Computed values

According to rev-vdW-DF2//r2SCAN+rVV10, the reaction Mo(CO)6 → Mo(CO)5* + CO* at a full inhibitor layer of HCOOH (bound by HCOOH → CHO2* + ½ H2; 7.2 per nm²) on clean (110) surface of molybdenum (1.54 nm² surface unit cell) (remark: not checked against measurements; the inhibitors move aside, over an unknown barrier) has an ETS − E(separated reactants) of 3.02 eV, an activation barrier relative to the adsorbed state of 3.32 eV, an inhibitor-induced shift in transition-state energy (inhibited minus uninhibited surface, each at its best site) of 7.65 eV and a reaction energy with the products still adsorbed, referenced to the separated reactants of 1.10 eV.

At the r2SCAN+rVV10 level, the reaction [C4H9O3P]H* + RuO4 → [C4H9O3P]ORuO2(OH)* at a full inhibitor layer of butylphosphonic acid (bound by BuPO3H2 + OH* → PC4H10O3* + H2O; 3.4 per nm²), less one molecule per cell, on amorphous SiO2 with 4.1 OH per 100 Å² of surface (1.45 nm² surface unit cell) (remark: not checked against measurements; one patch of a glass that a learned potential made; the slab has a lower form) shows an ETS − E(separated reactants) of 0.55 eV, an activation barrier relative to the adsorbed state of 1.20 eV and a reaction energy with the products still adsorbed, referenced to the separated reactants of -1.31 eV.

According to PBE0-D3(BJ) on r2SCAN+rVV10 geometries, the reaction Si-O + HBr → Si-Br + H-O of one molecule with one Si-O bond in organosilicate glass (SiCOH) in porous form (methyl:Si = 2:3, cell formula Si27C18O45H54) (a single 1.64 Å bond, picked for its low TS energy, between the attacked Si (bound to 3 O, 1 C) and the leaving O (bound to 2 Si, bond angle 133°)) (remark: barely checked against measurements; the glass is a bond-switching model; probably about 0.2 eV too low, to judge by coupled cluster on molecules) has a transition-state energy relative to the gas-phase molecule and pristine glass of 0.84 eV and an Ea (from the molecule's lowest state next to the bond) of 1.27 eV.

At the rev-vdW-DF2 on r2SCAN+rVV10 geometries level, the reaction Si-CH3 + NH3 → Si-NH2 + CH4 of one molecule with one Si-CH3 bond in organosilicate glass (SiCOH) with one methyl group to three Si (modelled as Si30C10O55H30) (at one 1.83 Å bond picked for a low transition state, with the attacked Si bonded to 3 O and 1 C, and the leaving C to 3 H and 1 Si at angles of 110°, 111° and 112° to the bond) (remark: barely checked against measurements; the glass is a bond-switching model; probably about 0.2 eV too low, to judge by coupled cluster on molecules) shows a transition-state energy relative to the gas-phase molecule and pristine glass of 1.88 eV and an Ea (from the molecule's lowest state next to the bond) of 1.72 eV.

According to PBE0-D3(BJ) on r2SCAN+rVV10 geometries, the reaction Al-O + NH3 → Al-NH2 + H-O of one molecule with one Al-O bond in amorphous-phase Zr2Al2O7 (at one 1.83 Å bond chosen for a low-energy saddle point, where the Al under attack has 5 O neighbours and the leaving O has 2 Al and 1 Zr, its other bonds lying at 111° and 127° to this one) (remark: barely checked against measurements; a learned potential made the glass; other bonds change too; probably about 0.2 eV too low, to judge by coupled cluster on molecules; the search is unsure in glasses with a metal; the attacked bond doesn't fully break) has a transition-state energy relative to the gas-phase molecule and pristine glass of 0.86 eV and an Ea (from the molecule's lowest state next to the bond) of 1.29 eV.

According to optB88-vdW//r2SCAN+rVV10, the reaction O-[C5H13O2Si]* + Ru(EtCp)2 → O-Ru(EtCp)* + [C5H13O2Si]EtCp (Ru(EtCp)2 = bis(ethylcyclopentadienyl)ruthenium) at a full inhibitor layer of trimethoxy(propyl)silane (bound by Si(nPr)(OMe)3 + H* → SiC5H13O2* + CH4O; 1.6 per nm²) on amorphous Ta2O5 with 4.7 OH per 100 Å² of surface (1.27 nm² surface unit cell) (remark: not checked against measurements; a higher saddle may lie on the way; from a constrained structure, not a true saddle; one patch of a glass that a learned potential made; the products lie above the transition state; the slab has a lower form) has an ETS − E(separated reactants) of 3.03 eV.

According to rev-vdW-DF2//r2SCAN+rVV10, the reaction Ru(EtCp)2 → C14H17Ru* + H* (by C-H scission; Ru(EtCp)2 = bis(ethylcyclopentadienyl)ruthenium) at a full inhibitor layer of hexamethyldisilazane (bound by SiMe3(NHSiMe3) → Si2C6H18N* + ½ H2; 1.9 per nm²), less one molecule per cell, on bare Ru(0001) (1.57 nm² cell) (remark: not checked against measurements; a higher saddle may lie on the way; other bonds change too) has an ETS − E(separated reactants) of -0.84 eV and an inhibitor-induced shift in transition-state energy (inhibited minus uninhibited surface, each at its best site) of 0.99 eV.

According to HSE06-D3(BJ)//r2SCAN+rVV10, the reaction [C4H10O3P]H* + Hf(NMe2)4 → [C4H10O3P]Hf(NMe2)3* + HNMe2 (Hf(NMe2)4 = tetrakis(dimethylamido)hafnium) at a full inhibitor layer of butylphosphonic acid (bound by BuPO3H2 + OH* → PC4H10O3* + H2O; 4.5 per nm²), less one molecule per cell, on hydroxylated monoclinic ZrO2(-111), with 4.5 bridging OH per nm² (1.33 nm² cell) (remark: not checked against measurements; the reference layer relaxed to a lower form; the top may be a constrained point on the way into the layer) has an ETS − E(separated reactants) of -0.72 eV.